Computed values

| Crystal | Functional | Result |
|---|---|---|
| body-centered tetragonal In(101)/L12 CuAu3(100) interface, fit 2 | r2SCAN+rVV10 | work per unit area to separate the interface into two free surfaces 2.23 J/m2; shortest interfacial contact distance 2.70 Å; contact potential across the interface -0.960 eV |
| chalcopyrite ZnSnSb2(100)/cubic CsF(100) interface | r2SCAN+rVV10 | work per unit area to separate the interface into two free surfaces 0.0926 J/m2; shortest interfacial contact distance 3.76 Å; interfacial dipole 0.0853 eV |
| cubic TbHg(110)/cubic Sc3InN(100) interface, fit 4 | r2SCAN+rVV10 | work per unit area to separate the interface into two free surfaces 2.06 J/m2; shortest interfacial contact distance 2.43 Å; contact potential across the interface 0.339 eV |
| orthorhombic AlTaO4(010)/tetragonal MgF2(100) interface, fit 2 | r2SCAN+rVV10 | work per unit area to separate the interface into two free surfaces 0.948 J/m2; shortest interfacial contact distance 1.81 Å; interfacial dipole -0.667 eV |